Simulation summary

crystal & space group & system & method & remark & result \\
\hline
hexagonal BeZn2STe2 & P63mc & +1.5% biaxial strain in the (11-20) plane & PET-OMAD-S (machine-learned potential) & without LO-TO splitting & highest optical phonon frequency at Γ 552 cm⁻¹ \\
orthorhombic ScNbO4 & Cmc21 & - & DFT (PBEsol) & - & ΔEf -3.03 eV/atom \\